DFT results

Compound & Symmetry & Case & Functional & Remark & Result \\
\hline
MnPtCr2O8 & No. 65 & - & r²SCAN+U & - & plasma frequency 1.47 eV; rms Fermi velocity 1.86 ×10⁵ m/s; resistivity times mean free path 45.7 ×10⁻¹⁶ Ω m²; lowest plasma frequency 1.22 eV; highest plasma frequency 1.85 eV; resistivity times mean free path along best axis 32.8 ×10⁻¹⁶ Ω m² \\
C4H12Cl4S2Sn & P21/c & - & r²SCAN+rVV10 & - & formation energy -0.44 eV/atom \\
BaAu3Sn4 & No. 123 & - & r2SCAN meta-GGA & - & electrons per atom (filled shells, Sn 5p) 2.7; band centre from the Fermi level (filled shells, Sn 5p) -3.40 eV \\
CuCrW2O8 & C2/c & - & r²SCAN+U & - & mean Bader charge (Cu) 1.01 e; mean Bader charge (Cr) 1.95 e; mean Bader charge (W) 3.12 e; mean Bader charge (O) -1.15 e \\
Rb2PbCeS4 & No. 10 & - & r²SCAN+rVV10 & - & electron mass (along b) 6.5 m_e \\
Ba2AuGa2 & No. 15 & - & r2SCAN meta-GGA & - & mean Bader basin volume (Ba) 29.7 Å³; mean Bader basin volume (Au) 32.9 Å³; mean Bader basin volume (Ga) 26.3 Å³ \\
TlMnSe2 & No. 166 & - & r2SCAN meta-GGA & - & states at the Fermi level 0.32 per eV per atom \\
Sr2FeSbO6 & No. 14 & - & r²SCAN+U & - & formation energy -2.46 eV/atom \\
CoCrS3 & No. 11 & - & r2SCAN meta-GGA & - & bulk over shear modulus 1.61; longitudinal sound speed 5.82 km/s; transverse sound speed 3.39 km/s; mean sound speed 3.76 km/s; Debye temperature 441 K; minimum lattice thermal conductivity 1.1 W/(m K) \\
Rh3Ga4 & No. 166 & - & r2SCAN meta-GGA & - & formation energy -0.64 eV/atom \\
Fe4Ni5Pt3 & No. 2 & - & r2SCAN meta-GGA & - & volume 12.4 Å³/atom \\
Li2Sn(OH)6·2H2O & No. 14 & 119Sn nuclear gamma resonance (NGR) spectrum & r²SCAN+rVV10 & - & isomer shift against CaSnO3 or SnO2 (Sn) 0.06 mm/s; quadrupole splitting (Sn) 0.30 mm/s; field gradient Vzz (Sn) -3.17 ×10²¹ V/m²; field gradient's asymmetry (Sn) 0.94 \\
BaSb2Xe5F22 & No. 69 & 121Sb nuclear gamma resonance (NGR) spectrum & r2SCAN meta-GGA & - & isomer shift against InSb (Sb) 10.03 mm/s; quadrupole coupling (Sb) -1.81 mm/s; field gradient Vzz (Sb) 4.13 ×10²¹ V/m²; field gradient's asymmetry (Sb) 0.06 \\
Hf5Pd9P7 & Amm2 & - & r2SCAN meta-GGA & - & interband ε2 (3 eV) 14; interband ε2 (5 eV) 9.2 \\
Cs2PaOI5 & No. 107 & - & r²SCAN + SOC & - & valence spin splitting 0.00 meV; valence spin splitting coefficient α 0.09 eV Å; conduction spin splitting 10 meV; conduction spin splitting coefficient α 0.06 eV Å \\
WFeB3 & No. 63 & - & r2SCAN meta-GGA & - & volume 8.5 Å³/atom \\
CaScIrO6 & No. 163 & - & HSE06 hybrid DFT & - & computed band gap 0.21 eV \\
Sc4C2BiS & No. 187 & - & r2SCAN meta-GGA & - & nearest neighbours (Sc–C) 2.29 Å; nearest neighbours (Sc–S) 2.65 Å; nearest neighbours (Sc–Bi) 3.19 Å \\
Na3Ac2BiS6 & No. 12 & - & r²SCAN+rVV10 & - & mean Bader basin volume (Na) 9.7 Å³; mean Bader basin volume (Bi) 22.2 Å³; mean Bader basin volume (Ac) 24.5 Å³; mean Bader basin volume (S) 34.8 Å³ \\
PrNiGe3 & No. 65 & - & r2SCAN meta-GGA & - & reflectance (450 nm) 48 %; reflectance (550 nm) 52 %; reflectance (633 nm) 54 %; reflectance (650 nm) 55 % \\
Ca3Pd4Sb2 & No. 12 & - & HSE06 hybrid DFT & - & computed band gap 0.00 eV \\
BaMg2Ag4Zn & No. 166 & - & r2SCAN meta-GGA & metallic, and in good metals electrons carry most of the heat & bulk over shear modulus 4.05; longitudinal sound speed 3.16 km/s; transverse sound speed 1.36 km/s; mean sound speed 1.54 km/s; Debye temperature 162 K; minimum lattice thermal conductivity 0.41 W/(m K) \\
Sc2Pd3In & No. 164 & - & r2SCAN meta-GGA & - & formation energy -0.89 eV/atom \\
CoNi2Ir & No. 10 & - & r2SCAN meta-GGA & - & formation energy 0.02 eV/atom \\